Simulation summary

When AgMnInTe₃ (P1, No. 1) ((100)-plane biaxial strain: +3%, cell clamped out of plane) is calculated with r2SCAN meta-GGA, the mean NN distance is 2.796 Å, the minimum first-shell distance around Ag is 2.832 Å and the longest Ag–X distance (X = first-shell neighbor) is 2.904 Å. When SrO₂ (Immm, No. 71) (uniaxial strain ∥ [100]: -2%) is calculated with DFT (PBEsol), the softest optical mode frequency at q = 0 (negative if unstable) is 194.7 cm^-1. When KZnSH (R3̄m, No. 166) is calculated with r2SCAN meta-GGA, the softest optical mode frequency at q = 0 (negative if unstable) is 61.44 cm^-1, the direction-averaged optical dielectric constant is 3.917, the directionally averaged long-wavelength refractive index is 1.979 and the Δn (ne − no) is -0.183. When TiSiC₂ (P6₃mc, No. 186) (-3% biaxial strain parallel to (101̄0)) is calculated with DFT (PBEsol), the theoretical smallest valence-to-conduction band gap at the same k-point is 0.950 eV. When ordered In₀.₅Al₀.₅N (I4̄2d, No. 122) (uniaxial strain ∥ [001]: -1.5%) is calculated with r2SCAN meta-GGA, the theoretical band gap Eg is 1.81 eV. In experiments on In0.5Al0.5N (alloy, wurtzite, P63mc), the optical gap is 2.56 eV (film, sputtered on sapphire, degenerate n-type 10^20-10^21 cm-3, Burstein-Moss shifted). When ordered Si₀.₅Ge₀.₅ (P3m1, No. 156) is calculated with DFT (PBEsol), the atomic volume is 21.2 Å³/atom. When ordered CuSn₀.₅Ge₀.₅Te₂ (Fmm2, No. 42) (fixed Na₂SnGeTe₄ cell) is calculated with r2SCAN meta-GGA (remark: without LO-TO splitting), the maximum zone-center phonon frequency (no LO-TO splitting) is 178 cm^-1. We ran DFT (PBEsol) on Ca₂RuNi₂ (Immm, No. 71) and found that its softest optical mode frequency at q = 0 (negative if unstable) is 119.2 cm^-1, its electron-phonon coupling strength λ is 0.204 and its electron mean free path (EMFP) at 300 K is 9.756 nm. When ordered BiSeI₀.₇₅Cl₀.₂₅ (Cm, No. 8) is calculated with rVV10, the softest optical mode frequency at q = 0 (negative if unstable) is 18.55 cm^-1. When KSnAs (R3m, No. 160) is calculated with DFT-LDA, the E_f is -0.41 eV/atom. When Pd₅SnSe₂ (I4/mmm, No. 139) is calculated with r²SCAN+D3(BJ)-ATM, the DOS near EF (about ±0.2 eV) is 0.425 states/eV per atom. When ScBiSb2Se2Te4 (Pm) (+1.5% biaxial strain in the (010) plane) is calculated with DD-RSH-CAM, the theoretical smallest valence-to-conduction band gap at the same k-point is 1.160 eV.